According to CCSD(T)//PBE0-D3(BJ), the gas-phase reaction SiMe3(SiH3) → SiMe2(SiH3) + Me has a bond dissociation energy at 298 K (as an enthalpy) of 367.1 kJ/mol.
According to r²SCAN-D4//PBE0-D3(BJ), the gas-phase reaction InHF2 → InF2 + H (remark: not checked against measurements) has a bond dissociation energy at 298 K (as an enthalpy) of 276.0 kJ/mol.